DFT results

When HfIrPtNi [Pmmm] is calculated with r2SCAN meta-GGA, the density of states within about 0.4 eV of the Fermi level is 0.448 states/eV per atom, the spin polarisation near the Fermi level is -40.45 % and the largest spin moment on one atom is 0.535 μB.
We ran r2SCAN meta-GGA on the (11-20) surface plane of rhombohedral gold indium antimonide (AuIn4Sb) [R-3m, #166] (6.9 Å thin film) and found that its work function is 4.1 eV.